First-principles data

According to r2SCAN+rVV10, the band of the Si-O stretch of OH bonded to Si (mixed with the motion of the slab's own bonds; bend of OH bonded to Si; the higher in wavenumber of 2 such; 2 modes per cell) at the reacting site before the step O-MoCl4* + N2H4 → O-MoCl3(NHNH2)* + HCl (earlier: MoCl5 binds at O-H and loses Cl as HCl) on α-cristobalite SiO₂(101) surface with 4.9 single silanol groups per nm² (A_cell = 1.6 nm²) (remark: not checked against measurements) has an infrared intensity I⊥ (per cell, field perpendicular to the surface plane) of 170 km/mol.